Relaxed structures from a DFT study of Na on Ga's site in Ga3AlP4 (P-43m)

They can include metastable forms and reference structures, such as a clean host or a free molecule. Learned potentials proposed many of the starting structures, and made any amorphous part.

A periodic cell (Al6Ga17NaP24, charge -2), relaxed in r2SCAN:
48
Lattice="-5.4595 -5.4595 5.4595 -5.4595 5.4595 5.4595 -5.4595 0 -10.9189" pbc="T T T"
Ga -8.205 -0.039 -8.146
P -9.578 -1.398 -6.797
P -6.922 1.227 -6.721
Ga -8.18 -2.783 -5.452
Ga -8.195 2.675 -5.466
Al -5.501 -0.034 -5.436
P -9.458 -4.227 -4.194
P -6.829 -1.396 -4.054
P -9.568 1.363 -4.077
P -4.087 1.351 -4.103
P -12.279 4.093 -4.096
Na -10.918 -2.709 -2.725
Ga -5.472 -2.724 -2.688
Ga -8.171 0.019 -2.696
Ga -2.728 0.002 -2.73
Ga -10.918 2.719 -2.729
P -6.841 -4.101 -1.36
P -12.265 1.362 -1.381
P -6.781 1.398 -1.367
P -9.557 4.094 -1.363
P -4.094 -1.357 -1.349
P -9.433 -1.235 -1.238
Ga -8.178 -2.692 0.017
Al -16.334 -0.033 -0.022
Al -10.883 0.022 0.014
Al -5.451 0.014 0.013
Ga -8.193 2.731 -0.009
P -12.257 -1.397 1.337
P -6.82 4.102 1.35
P -6.804 -1.352 1.398
P -9.563 1.407 1.4
P -4.074 1.359 1.36
Ga -10.898 -2.722 2.698
Ga -13.631 -0.037 2.685
Ga -8.188 0.024 2.73
Ga -5.441 2.738 2.689
Ga -5.475 -2.723 2.76
P -6.827 -4.108 4.102
P -9.572 -1.351 4.063
P -6.809 1.408 4.057
P -4.082 4.066 4.056
Ga -8.196 -2.692 5.441
Al -10.925 0.014 5.448
Al -5.49 0.023 5.445
Ga -8.181 2.73 5.467
P -6.937 -1.239 6.695
P -9.59 1.396 6.827
Ga -8.198 0.017 8.152

A periodic cell (Al6Ga17NaP24, atomic moments summing to 1 μB), relaxed in r2SCAN:
48
Lattice="-5.4595 -5.4595 5.4595 -5.4595 5.4595 5.4595 -5.4595 0 -10.9189" pbc="T T T"
Ga -8.176 -0.024 -8.152
P -9.55 -1.407 -6.816
P -6.889 1.3 -6.763
Ga -8.176 -2.787 -5.46
Al -5.491 -0.016 -5.469
Ga -8.197 2.671 -5.46
P -9.487 -4.157 -4.157
P -6.812 -1.407 -4.091
P -4.094 1.328 -4.095
P -9.57 1.351 -4.069
P -12.279 4.088 -4.091
Ga -8.116 0.031 -2.765
Ga -5.465 -2.733 -2.699
Na -10.917 -2.476 -2.727
Ga -2.729 -0.026 -2.73
Ga -10.917 2.729 -2.73
P -4.091 -1.378 -1.353
P -12.262 1.351 -1.39
P -6.785 1.385 -1.361
P -9.557 4.089 -1.366
P -9.29 -1.14 -1.108
Al -16.348 -0.015 0.011
Al -5.449 -0.01 0.005
Ga -8.193 2.728 -0.015
Ga -8.133 -2.795 0.054
Al -10.952 0.029 0.054
P -12.285 -1.405 1.356
P -6.8 -1.366 1.396
P -4.089 1.335 1.375
P -9.548 1.384 1.387
P -6.823 4.081 1.357
Ga -10.902 -2.738 2.696
Ga -13.66 -0.022 2.695
Ga -8.186 -0.001 2.729
Ga -5.447 2.727 2.702
Ga -5.472 -2.74 2.763
P -6.822 -4.132 4.093
P -9.575 -1.364 4.063
P -12.284 1.335 4.085
P -6.825 1.382 4.073
P -4.1 4.056 4.094
Ga -8.242 -2.795 5.402
Al -5.418 0.028 5.407
Al -10.927 -0.011 5.457
Ga -8.18 2.726 5.474
P -7.083 -1.142 6.567
P -9.588 1.384 6.821
Ga -8.256 0.032 8.221

A periodic cell (Al6Ga17NaP24, charge +2), relaxed in r2SCAN with forces of up to 0.21 eV/Å left:
48
Lattice="-5.4595 -5.4595 5.4595 -5.4595 5.4595 5.4595 -5.4595 0 -10.9189" pbc="T T T"
P -6.803 1.437 -6.905
Ga -8.285 -2.696 -5.561
Ga -8.307 2.756 -5.555
Al -5.567 -0.082 -5.368
P -9.708 1.34 -4.18
P -9.634 -4.036 -4.082
P -6.947 -1.396 -4.103
Ga -5.472 -2.692 -2.773
P -11.023 -2.628 -2.849
Ga -8.291 0.05 -2.807
Ga -10.998 2.777 -2.802
Ga -2.752 0.101 -2.705
Ga -5.503 2.743 -2.743
P -12.379 1.352 -1.499
Na -9.513 -4.083 -1.354
P -6.831 -4.05 -1.414
P -9.641 -1.383 -1.444
P -4.153 -1.277 -1.413
P -6.916 1.4 -1.411
P -9.616 4.102 -1.412
Al -11.024 0.036 -0.098
Al -5.442 0.149 -0.05
Ga -8.24 2.783 -0.022
Ga -8.067 -2.583 0.094
P -12.308 -1.412 1.243
P -1.442 -1.31 1.312
P -9.636 1.391 1.268
P -4.062 1.565 1.311
P -9.578 -4.042 1.358
P -6.78 -1.197 1.384
P -6.893 4.16 1.359
Ga -13.568 -0.096 2.613
Ga -2.798 0.094 2.639
Ga -5.478 -2.674 2.721
Ga -8.297 0.078 2.681
Ga -5.522 2.777 2.703
P -9.633 -1.287 4.04
P -6.942 1.437 4.041
P -6.882 -3.911 4.142
P -4.182 -1.263 4.085
Al -5.559 -5.382 5.41
Al -10.99 0.033 5.424
Al -5.742 -0.02 5.424
Ga -8.275 2.813 5.4
Ga -8.111 -2.317 5.547
P -9.648 1.448 6.734
Ga -8.271 0.004 7.947
P -9.604 -1.285 9.475

A periodic cell (Al6Ga17NaP24, charge +4), relaxed in r2SCAN with forces of up to 0.19 eV/Å left:
48
Lattice="-5.4595 -5.4595 5.4595 -5.4595 5.4595 5.4595 -5.4595 0 -10.9189" pbc="T T T"
P -6.806 1.475 -6.935
Ga -8.256 -2.643 -5.464
Ga -8.218 2.807 -5.531
Al -5.568 -0.066 -5.381
P -9.667 -3.991 -4.08
P -6.911 -1.367 -4.067
P -9.582 1.438 -4.122
P -11.067 -2.571 -2.879
Ga -5.467 -2.713 -2.758
Ga -8.254 0.036 -2.778
Ga -2.784 0.019 -2.775
Ga -5.534 2.731 -2.767
Ga -10.981 2.815 -2.784
P -9.669 -1.371 -1.468
Na -9.547 -4.062 -1.384
P -6.828 -4.057 -1.397
P -4.143 -1.312 -1.401
P -12.324 1.445 -1.382
P -6.907 1.392 -1.404
P -9.607 4.116 -1.399
Al -10.982 0.04 -0.061
Al -5.503 0.065 -0.065
Al -0.109 0.068 0.003
Ga -8.247 2.753 -0.039
Ga -8.105 -2.619 0.083
P -12.284 -1.366 1.269
P -1.426 -1.324 1.32
P -9.61 1.389 1.296
P -6.904 4.135 1.313
P -9.594 -4.05 1.352
P -6.834 -1.233 1.37
P -4.16 1.438 1.359
Ga -13.576 -0.079 2.635
Ga -2.734 0.075 2.628
Ga -5.511 -2.633 2.678
Ga -8.267 0.064 2.676
Ga -5.561 2.822 2.674
P -6.838 -4.037 4.027
P -9.64 -1.288 4.024
P -4.095 -1.304 4.031
P -6.935 1.439 4.048
P -4.185 4.147 4.09
Ga -8.501 -2.924 5.144
Al -5.263 0.324 5.149
Al -10.991 0.019 5.446
Ga -8.249 2.817 5.426
P -9.632 1.444 6.749
Ga -8.533 0.343 8.419

A periodic cell (Al6Ga17NaP24, charge -1, atomic moments summing to 0.5 μB), relaxed in r2SCAN with forces of up to 0.15 eV/Å left:
48
Lattice="-5.4595 -5.4595 5.4595 -5.4595 5.4595 5.4595 -5.4595 0 -10.9189" pbc="T T T"
P -6.822 -1.357 -9.552
Ga -8.199 -0.014 -8.153
P -6.906 1.277 -6.737
Ga -8.13 -2.724 -5.495
Al -5.486 -0.015 -5.45
Ga -8.207 2.696 -5.465
P -9.363 -4.269 -4.294
P -6.807 -1.385 -4.062
P -4.077 1.341 -4.109
P -9.566 1.353 -4.086
Na -10.837 -2.751 -2.797
Ga -5.453 -2.73 -2.693
Ga -8.168 0.013 -2.718
Ga -2.724 -0.014 -2.739
Ga -10.906 2.731 -2.747
P -4.084 -1.362 -1.35
P -12.246 1.353 -1.401
P -6.789 1.39 -1.376
P -9.556 4.101 -1.374
P -9.422 -1.255 -1.235
Ga -8.159 -2.718 0.028
Al -10.889 0.019 0.015
Al -5.457 0.003 0.001
Ga -8.191 2.73 -0.019
P -12.257 -1.403 1.33
P -4.072 1.35 1.345
P -6.818 4.098 1.337
P -6.797 -1.363 1.391
P -9.552 1.399 1.386
Ga -10.897 -2.738 2.689
Ga -13.606 -0.04 2.711
Ga -8.18 0.015 2.724
Ga -5.443 2.729 2.671
Ga -5.459 -2.738 2.753
P -6.835 -4.108 4.089
P -9.566 -1.361 4.053
P -4.111 -1.387 4.109
P -12.284 1.357 4.102
P -6.81 1.407 4.053
P -4.088 4.067 4.052
Ga -8.208 -2.712 5.423
Al -10.906 0.001 5.446
Al -5.483 0.025 5.43
Al -5.457 5.422 5.416
Ga -8.175 2.727 5.465
P -6.928 -1.264 6.685
P -9.57 1.383 6.824
Ga -8.189 0.002 8.163

A periodic cell (Al6Ga17NaP24, charge +1, atomic moments summing to 1.5 μB), relaxed in r2SCAN with forces of up to 0.13 eV/Å left:
48
Lattice="-5.4595 -5.4595 5.4595 -5.4595 5.4595 5.4595 -5.4595 0 -10.9189" pbc="T T T"
P -7.051 1.095 -6.588
Ga -8.169 -2.731 -5.458
Al -5.391 -0.059 -5.416
Ga -8.243 2.742 -5.422
P -9.475 -4.176 -4.168
P -6.806 -1.392 -4.075
P -9.577 1.36 -4.058
Ga -8.125 0.039 -2.755
Ga -2.718 -0.014 -2.74
Ga -10.929 2.737 -2.712
Na -11.076 -2.68 -2.593
P -4.073 -1.36 -1.361
P -12.279 1.361 -1.372
P -6.777 1.393 -1.374
P -9.528 4.081 -1.376
P -9.358 -1.194 -1.205
Ga -8.134 -2.755 0.023
Al -10.924 0.037 0.026
Al -5.446 0 -0.012
Ga -8.17 2.721 -0.015
P -12.268 -1.384 1.343
P -6.819 4.099 1.343
P -9.531 -4.093 1.363
P -6.797 -1.349 1.376
P -9.536 1.392 1.377
P -4.09 1.368 1.354
Ga -10.893 -2.721 2.705
Ga -5.478 -2.739 2.732
Ga -2.77 -0.061 2.68
Ga -13.628 -0.016 2.725
Ga -8.173 0.01 2.717
Ga -5.46 2.741 2.693
Ga -10.899 2.723 2.766
P -6.824 -4.108 4.084
P -4.106 -1.403 4.098
P -9.556 -1.346 4.054
P -12.269 1.348 4.091
P -6.817 1.39 4.066
P -4.095 4.085 4.078
Ga -8.216 -2.752 5.403
Al -5.42 0.042 5.411
Al -5.468 5.45 5.448
Al -10.905 -0.008 5.451
Ga -8.178 2.722 5.455
P -6.993 -1.182 6.621
P -9.576 1.389 6.811
P -6.815 4.08 6.815
Ga -8.224 0.038 8.196

A periodic cell (Al6Ga17NaP24, charge +3, atomic moments summing to 0.4 μB), relaxed in r2SCAN with forces of up to 0.22 eV/Å left:
48
Lattice="-5.4595 -5.4595 5.4595 -5.4595 5.4595 5.4595 -5.4595 0 -10.9189" pbc="T T T"
P -6.814 1.455 -6.923
Ga -8.273 -2.656 -5.501
Ga -8.254 2.783 -5.541
Al -5.57 -0.071 -5.38
P -9.63 1.4 -4.153
P -9.655 -4.007 -4.088
P -6.928 -1.373 -4.08
P -11.058 -2.584 -2.87
Ga -5.47 -2.701 -2.766
Ga -2.774 0.043 -2.758
Ga -8.269 0.05 -2.789
Ga -5.521 2.738 -2.759
Ga -10.98 2.799 -2.794
P -9.65 -1.365 -1.453
Na -9.54 -4.062 -1.382
P -6.829 -4.053 -1.403
P -4.148 -1.299 -1.408
P -12.336 1.427 -1.408
P -6.91 1.398 -1.41
P -9.607 4.114 -1.408
Al -10.99 0.043 -0.068
Al -5.48 0.098 -0.062
Ga -8.239 2.768 -0.034
Ga -8.093 -2.603 0.088
P -12.294 -1.382 1.254
P -1.43 -1.32 1.318
P -9.614 1.394 1.29
P -4.125 1.477 1.336
P -6.894 4.141 1.327
P -9.591 -4.047 1.351
P -6.812 -1.22 1.376
Ga -13.573 -0.08 2.62
Ga -2.765 0.077 2.633
Ga -5.496 -2.65 2.696
Ga -8.271 0.074 2.685
Ga -5.541 2.797 2.683
P -6.854 -4.01 4.049
P -9.638 -1.288 4.024
P -4.131 -1.284 4.049
P -6.925 1.44 4.042
Ga -8.33 -2.709 5.292
Al -5.49 0.136 5.309
Al -5.564 -5.391 5.438
Al -10.987 0.023 5.436
Ga -8.251 2.813 5.407
P -9.639 1.454 6.737
Ga -8.443 0.246 8.279
P -9.635 -1.308 9.526

A periodic cell (Al6Ga17NaP24, charge -1, atomic moments summing to 0.5 μB), relaxed in r2SCAN with forces of up to 0.14 eV/Å left:
48
Lattice="-5.4595 -5.4595 5.4595 -5.4595 5.4595 5.4595 -5.4595 0 -10.9189" pbc="T T T"
Ga -8.199 -0.042 -8.153
P -6.901 1.247 -6.747
Ga -8.209 -2.807 -5.454
Al -5.508 -0.048 -5.461
Ga -8.217 2.65 -5.481
Al -10.893 5.439 -5.449
P -9.514 -4.168 -4.124
P -6.827 -1.426 -4.081
P -9.6 1.34 -4.088
P -4.106 1.317 -4.099
Ga -8.133 0.036 -2.781
Ga -5.473 -2.736 -2.688
Ga -2.729 -0.024 -2.726
Ga -10.934 2.71 -2.727
Na -10.866 -2.519 -2.579
P -4.097 -1.378 -1.352
P -12.297 1.339 -1.398
P -6.782 1.382 -1.371
P -9.561 4.071 -1.367
P -9.261 -1.094 -1.068
Al -5.446 -0.004 0.011
Ga -8.192 2.72 -0.017
Ga -8.139 -2.804 0.053
Al -10.97 0.047 0.057
P -12.295 -1.423 1.336
P -6.827 4.09 1.342
P -6.81 -1.365 1.392
P -4.084 1.349 1.366
P -9.557 1.388 1.393
Ga -10.901 -2.724 2.692
Ga -13.664 -0.042 2.678
Ga -8.19 0.002 2.739
Ga -5.451 2.737 2.692
Ga -5.479 -2.745 2.764
P -6.838 -4.125 4.102
P -9.571 -1.379 4.063
P -4.122 -1.405 4.113
P -12.291 1.324 4.084
P -6.814 1.397 4.052
P -4.101 4.071 4.075
Ga -8.195 -2.727 5.447
Al -10.917 -0.013 5.447
Al -5.51 -0.004 5.43
Ga -8.188 2.706 5.468
P -6.939 -1.267 6.698
P -9.603 1.383 6.825
P -6.832 4.073 6.823
Ga -8.226 -0.014 8.141

A periodic cell (Al12Ga35NaP48, charge -2), relaxed in r2SCAN:
96
Lattice="5.4595 10.9189 5.4595 5.4595 5.4595 -10.9189 -5.4595 10.9189 -5.4595" pbc="T T T"
Ga 2.726 10.913 -13.641
Ga 0.001 13.658 -13.649
Ga 2.749 21.849 -13.611
P 1.365 15.026 -12.289
P 4.083 17.733 -12.286
Ga 2.729 8.219 -10.921
Al 5.418 10.914 -10.93
Ga 2.718 13.644 -10.932
Al -0.049 16.352 -10.909
Ga 2.734 19.143 -10.919
P 3.994 9.655 -9.658
P 1.341 12.305 -9.567
P 4.091 15.007 -9.558
P 1.359 17.737 -9.577
P 6.811 17.726 -9.553
P -1.373 14.983 -9.522
P 4.114 20.468 -9.537
Ga 0.021 8.172 -8.192
Na 5.465 8.18 -8.177
Ga -2.711 10.914 -8.189
Ga 2.718 10.922 -8.236
Ga -0.001 13.635 -8.2
Ga 5.458 13.629 -8.192
Ga 2.72 16.381 -8.202
Ga 5.459 19.11 -8.191
Ga 2.73 21.837 -8.193
Ga 2.71 5.432 -8.142
P 1.383 9.542 -6.829
P -1.317 12.268 -6.847
P 4.095 12.264 -6.826
P 1.367 15.002 -6.837
P 6.823 15.005 -6.828
P 4.106 17.726 -6.832
P 9.556 17.727 -6.808
P 1.361 20.462 -6.83
P 6.803 20.46 -6.844
P 4.098 23.197 -6.823
P 3.983 6.698 -6.715
P 6.936 9.676 -6.716
Ga 2.714 8.126 -5.45
Al -5.41 10.889 -5.476
Al 0.012 10.892 -5.473
Ga -2.714 13.586 -5.471
Ga 2.735 13.632 -5.47
Al -0.005 16.349 -5.467
Ga 2.737 19.093 -5.471
Al 5.465 21.827 -5.463
Ga 2.726 24.559 -5.453
Al -0.003 5.451 -5.438
Al 5.499 10.922 -5.447
Ga 8.201 13.647 -5.449
Al 5.467 16.367 -5.45
P -3.993 12.164 -4.212
P 1.337 6.811 -4.055
P -1.331 9.523 -4.106
P 4.088 9.543 -4.112
P 1.363 12.273 -4.1
P 6.814 12.309 -4.068
P -1.376 15.006 -4.1
P 4.093 14.998 -4.092
P 9.553 15.024 -4.094
P 1.363 17.724 -4.121
P 6.835 17.727 -4.101
P 4.1 20.456 -4.101
Ga -2.718 10.899 -2.781
Ga -0.002 2.714 -2.71
Ga 2.717 5.437 -2.721
Ga -0.011 8.175 -2.731
Ga 5.455 8.177 -2.748
Ga 2.728 10.894 -2.738
Ga -0.016 13.634 -2.735
Ga 5.447 13.636 -2.704
Ga 2.729 16.37 -2.737
Ga 0.024 19.097 -2.747
P -1.367 6.842 -1.381
P 4.098 6.813 -1.365
P 1.357 9.541 -1.368
P 4.079 12.263 -1.362
P 1.362 15.003 -1.373
P 4.1 17.728 -1.368
P -1.326 17.769 -1.368
P 1.38 20.442 -1.409
P 1.366 4.078 -1.348
P 6.781 14.983 -1.345
Ga 2.723 8.173 0.002
Al -0.011 10.912 -0.013
Al 5.459 10.906 -0.002
Ga 2.719 13.632 0.004
Al 0.001 16.371 0
Ga 2.737 19.1 -0.006
P 1.363 6.806 1.358
P 4.097 9.543 1.36
P 6.818 12.27 1.366
P 4.086 14.996 1.369
P 1.363 17.739 1.361
Ga 2.739 10.915 2.737

A periodic cell (Al12Ga35NaP48, atomic moments summing to 1.1 μB), relaxed in r2SCAN:
96
Lattice="5.4595 10.9189 5.4595 5.4595 5.4595 -10.9189 -5.4595 10.9189 -5.4595" pbc="T T T"
Ga 2.723 10.925 -13.65
P 1.367 15.014 -12.289
Ga 2.737 8.245 -10.915
Al 5.407 10.91 -10.907
Ga 2.731 13.644 -10.922
Al 0.013 16.332 -10.871
Ga 2.777 19.108 -10.882
P 4.069 9.571 -9.582
P 1.35 12.294 -9.567
P 4.096 15.011 -9.555
P 1.369 17.746 -9.554
P -1.381 14.992 -9.522
P 4.129 20.475 -9.524
Ga 2.739 10.915 -8.253
Ga -2.727 10.927 -8.197
Ga 0.012 13.648 -8.195
Ga 5.461 13.638 -8.19
Ga 2.737 16.38 -8.19
Ga 5.475 19.106 -8.175
Ga 2.731 21.84 -8.193
Ga 5.454 24.572 -8.195
Na 5.526 8.062 -8.054
P 1.366 9.568 -6.847
P -1.344 12.281 -6.844
P 4.082 12.278 -6.837
P 1.37 15.015 -6.833
P 6.822 15.014 -6.83
P 4.1 17.743 -6.825
P 9.543 17.756 -6.826
P 1.362 20.476 -6.833
P 6.814 20.478 -6.836
P 4.09 23.211 -6.824
P 7.008 9.713 -6.654
P 3.88 6.611 -6.609
Ga -2.729 8.194 -5.465
Al 0.005 10.916 -5.469
Ga 2.73 13.643 -5.468
Ga 8.183 13.643 -5.467
Ga -2.705 13.672 -5.5
Al 0.004 16.374 -5.471
Al 5.459 16.376 -5.461
Ga 2.732 19.111 -5.469
Al 5.456 21.838 -5.468
Ga 2.674 8.216 -5.431
Al 5.447 10.943 -5.449
P -3.918 12.117 -4.269
P 1.336 6.817 -4.072
P -1.333 9.532 -4.106
P 4.086 9.559 -4.1
P 1.359 12.285 -4.102
P 6.818 12.3 -4.079
P -1.362 15.02 -4.103
P 4.089 15.013 -4.1
P 9.543 15.017 -4.102
P 1.37 17.74 -4.115
P 6.817 17.756 -4.113
P 4.092 20.476 -4.1
Ga 8.133 16.351 -2.758
Ga 0.013 19.11 -2.756
Ga 0.001 2.729 -2.728
Ga 2.721 5.463 -2.722
Ga -0.009 8.186 -2.713
Ga 5.454 8.191 -2.736
Ga -2.687 10.889 -2.729
Ga 2.72 10.919 -2.731
Ga -0.002 13.65 -2.736
Ga 5.431 13.639 -2.726
Ga -2.705 16.411 -2.744
Ga 2.726 16.379 -2.736
Ga 5.459 19.108 -2.732
P 1.35 4.107 -1.363
P -1.368 6.831 -1.374
P 4.096 6.827 -1.367
P 1.362 9.556 -1.367
P -1.352 12.279 -1.362
P 4.08 12.276 -1.358
P 1.361 15.017 -1.371
P 6.79 14.992 -1.36
P 4.092 17.744 -1.371
P -1.336 17.767 -1.369
P 1.371 20.463 -1.393
Ga 2.724 8.186 -0.002
Al 0.005 10.914 0.005
Al 5.454 10.911 -0.005
Ga 8.183 13.649 0.001
Ga 2.723 13.652 0.001
Al 0.003 16.378 -0.001
Al 5.446 16.38 0.002
P 1.358 6.821 1.351
P 4.088 9.556 1.361
P 1.362 12.286 1.363
P 6.814 12.28 1.357
P 4.09 15.013 1.366
P 1.363 17.754 1.356
Ga 2.73 10.926 2.731
Al 5.441 10.9 5.42

A periodic cell (Al12Ga35NaP48, charge -1, atomic moments summing to 0.5 μB), relaxed in r2SCAN:
96
Lattice="5.4595 10.9189 5.4595 5.4595 5.4595 -10.9189 -5.4595 10.9189 -5.4595" pbc="T T T"
Ga 2.723 10.92 -13.638
Ga -0.001 13.651 -13.648
Ga 2.74 21.856 -13.597
P 1.357 15.017 -12.278
P 4.096 17.744 -12.27
Ga 2.72 8.234 -10.912
Al 5.413 10.922 -10.909
Ga 2.724 13.643 -10.921
Al -0.03 16.355 -10.889
Al 5.458 16.37 -10.918
Ga 2.735 19.154 -10.909
Al 5.459 21.835 -10.916
P 4.025 9.618 -9.626
P 1.349 12.294 -9.558
P 4.09 15.009 -9.554
P 1.366 17.745 -9.566
P 6.817 17.738 -9.553
P 6.821 23.203 -9.555
P 6.824 12.269 -9.55
P -1.374 14.984 -9.52
P 4.114 20.476 -9.531
Na 5.534 8.063 -8.234
Ga 0.007 8.184 -8.19
Ga -2.726 10.92 -8.194
Ga 2.736 10.919 -8.229
Ga 0.008 13.645 -8.19
Ga 5.46 13.635 -8.188
Ga 2.728 16.385 -8.194
Ga 8.186 16.376 -8.184
Ga -0.003 19.097 -8.196
Ga 5.459 19.112 -8.186
Ga 2.729 21.845 -8.193
P 1.375 9.551 -6.836
P -1.339 12.27 -6.837
P 4.1 12.269 -6.826
P 1.372 15.011 -6.826
P 6.824 15.007 -6.821
P 4.098 17.739 -6.821
P 9.539 17.747 -6.817
P 1.364 20.471 -6.832
P 6.801 20.471 -6.839
P 4.091 23.208 -6.82
P 3.97 6.675 -6.706
P 6.916 9.641 -6.743
Ga 2.722 8.168 -5.457
Al 0.017 10.906 -5.465
Al 5.498 10.917 -5.458
Ga 2.74 13.634 -5.468
Ga 8.191 13.641 -5.451
Ga -2.696 13.67 -5.49
Al -0.003 16.364 -5.464
Al 5.462 16.373 -5.452
Ga 2.73 19.105 -5.465
Al 5.459 21.839 -5.463
P -3.877 12.048 -4.314
P 1.348 6.814 -4.081
P -1.328 9.522 -4.107
P 4.1 9.547 -4.107
P 1.366 12.281 -4.097
P 6.811 12.304 -4.073
P -1.368 15.024 -4.083
P 4.091 15.007 -4.093
P 9.54 15.014 -4.084
P 1.371 17.728 -4.11
P 6.823 17.74 -4.099
P 4.096 20.471 -4.099
Ga -0.002 2.72 -2.72
Ga 2.72 5.451 -2.726
Ga 0.001 8.176 -2.724
Ga -2.681 10.873 -2.712
Ga 2.73 10.898 -2.739
Ga -0.007 13.641 -2.731
Ga 5.435 13.632 -2.709
Ga 2.729 16.371 -2.727
Ga 8.148 16.353 -2.698
Ga 0.015 19.099 -2.749
P 1.349 4.099 -1.356
P -1.367 6.838 -1.375
P 4.09 6.817 -1.362
P 1.364 9.547 -1.364
P 4.077 12.259 -1.357
P 1.361 15.008 -1.364
P 6.777 14.982 -1.352
P 4.097 17.736 -1.365
P -1.329 17.772 -1.362
P 1.377 20.45 -1.397
Ga 2.72 8.174 0.01
Al 5.457 10.903 0.001
Ga 2.725 13.639 0.004
Ga 8.181 13.648 0.005
Al 5.449 16.369 0.013
Ga 2.731 19.099 -0.001
P 4.09 9.549 1.366
P 6.816 12.275 1.363
P 4.083 15.006 1.377
Al 5.435 10.869 5.416

A periodic cell (Al12Ga35NaP48, charge +1, atomic moments summing to 1.6 μB), relaxed in r2SCAN:
96
Lattice="5.4595 10.9189 5.4595 5.4595 5.4595 -10.9189 -5.4595 10.9189 -5.4595" pbc="T T T"
Ga -0.002 13.648 -13.641
P 4.082 12.288 -12.283
P 1.369 15.011 -12.281
Ga 2.73 13.653 -10.908
Al 0.013 16.331 -10.873
Al 5.461 16.369 -10.912
Ga 2.769 19.089 -10.886
P 3.879 9.765 -9.767
P 1.341 12.299 -9.557
P 1.366 17.741 -9.551
P 6.819 17.739 -9.554
P 6.819 23.207 -9.55
P 6.83 12.29 -9.541
P -1.378 14.984 -9.521
P 4.09 15.015 -9.548
P 4.111 20.479 -9.531
Ga -2.732 10.922 -8.19
Ga -0.008 13.648 -8.163
Ga 5.459 13.654 -8.186
Ga 2.728 16.377 -8.181
Ga 0 19.101 -8.184
Ga 5.452 19.092 -8.189
Ga 2.728 21.836 -8.181
Na 5.346 8.253 -8.126
Ga 2.681 10.965 -8.145
P 6.794 20.479 -6.852
P 1.354 9.546 -6.815
P -1.358 12.267 -6.822
P 4.095 12.291 -6.816
P 1.367 15.01 -6.82
P 6.823 15.013 -6.821
P 4.094 17.736 -6.818
P 9.551 17.734 -6.824
P 1.361 20.471 -6.827
P 4.096 23.203 -6.819
P 7.003 9.723 -6.657
P 3.902 6.626 -6.631
Ga -2.712 13.648 -5.461
Ga 8.186 13.649 -5.459
Al 0.006 16.375 -5.457
Al 5.451 16.367 -5.457
Ga 2.727 19.106 -5.463
Ga 8.136 19.078 -5.51
Al 5.449 21.829 -5.455
Ga 2.725 24.556 -5.45
Ga 2.686 8.197 -5.413
Al -0.003 10.914 -5.444
Al 5.439 10.945 -5.423
Ga 2.723 13.65 -5.448
P -3.997 12.189 -4.185
P 1.335 6.806 -4.064
P -1.355 9.533 -4.093
P 4.09 9.548 -4.088
P 1.365 12.277 -4.09
P 6.827 12.299 -4.076
P -1.355 15.012 -4.093
P 4.09 15.01 -4.087
P 9.551 15.01 -4.09
P 1.371 17.74 -4.099
P 6.811 17.737 -4.093
P 4.088 20.47 -4.092
Ga 2.733 5.458 -2.717
Ga -0.006 8.195 -2.716
Ga -2.714 10.909 -2.728
Ga 2.722 10.912 -2.721
Ga 0.004 13.645 -2.725
Ga 5.428 13.633 -2.716
Ga 8.141 16.331 -2.74
Ga -2.681 16.412 -2.741
Ga 2.725 16.377 -2.725
Ga 0.015 19.112 -2.74
Ga 5.45 19.106 -2.729
P 1.371 4.081 -1.363
P 4.097 6.822 -1.359
P 1.364 9.547 -1.356
P -1.354 12.276 -1.36
P 4.083 12.268 -1.352
P 1.363 15.011 -1.363
P 6.79 14.98 -1.35
P 4.095 17.739 -1.365
P -1.335 17.767 -1.352
P 1.374 20.463 -1.374
Al 0.047 5.499 -0.035
Ga 2.735 8.189 0.004
Al 5.459 10.91 0.004
Ga 2.724 13.644 0.003
Al 0.007 16.372 0.005
Al 5.444 16.372 0.007
Ga 2.73 19.103 0.001
Al 0.001 21.822 -0.008
P 4.095 9.551 1.368
P 6.814 12.28 1.369
P 4.086 15.006 1.37
Ga 2.725 10.914 2.726
Ga 5.454 13.646 2.733
Ga 2.726 16.377 2.725

A periodic cell (Al6Ga17NaP24, charge +4), relaxed in HSE06 with forces of up to 0.22 eV/Å left:
48
Lattice="-5.4595 -5.4595 5.4595 -5.4595 5.4595 5.4595 -5.4595 0 -10.9189" pbc="T T T"
P -6.789 1.481 -6.936
Ga -8.263 -2.648 -5.461
Ga -8.211 2.806 -5.537
Al -5.581 -0.07 -5.378
P -9.668 -3.98 -4.054
P -6.92 -1.38 -4.058
P -9.578 1.446 -4.12
P -11.086 -2.556 -2.893
Ga -5.468 -2.722 -2.758
Ga -8.262 0.029 -2.775
Ga -2.784 0.026 -2.775
Ga -5.528 2.725 -2.764
Ga -10.975 2.821 -2.778
P -9.67 -1.397 -1.475
Na -9.553 -4.063 -1.382
P -6.843 -4.055 -1.397
P -4.145 -1.314 -1.41
P -12.317 1.449 -1.378
P -6.91 1.387 -1.407
P -9.605 4.13 -1.395
Al -10.977 0.027 -0.072
Al -5.496 0.068 -0.073
Ga -8.248 2.753 -0.044
Ga -8.103 -2.613 0.09
P -9.599 -4.054 1.34
P -12.271 -1.377 1.264
P -1.419 -1.321 1.323
P -9.615 1.384 1.284
P -6.912 4.138 1.311
P -6.824 -1.219 1.371
P -4.17 1.436 1.368
Ga -13.572 -0.083 2.627
Ga -2.726 0.084 2.629
Ga -5.509 -2.635 2.671
Ga -8.273 0.064 2.675
Ga -5.569 2.826 2.676
P -6.827 -4.04 4.03
P -9.642 -1.285 4.034
P -4.09 -1.306 4.021
P -6.936 1.434 4.05
P -4.194 4.146 4.099
Ga -8.507 -2.938 5.142
Al -5.246 0.332 5.14
Al -11 0.023 5.445
Ga -8.247 2.823 5.424
Al -5.561 -5.383 5.476
P -9.626 1.439 6.743
Ga -8.538 0.347 8.434
